Within LDA, GaAl3N4 (#6) ((010) in-plane biaxial strain of +2%, no out-of-plane cell relaxation) is found to have an electron effective mass of 0.27 electron masses.